Computed values

With ωB97X-D3(BJ), we obtain for gaseous [(MgF2)2]⁺ (doublet, cation of: magnesium difluoride dimer) a Mg–Mg interatomic distance of 2.604 Å and a minimum Mg-F distance of 1.888 Å.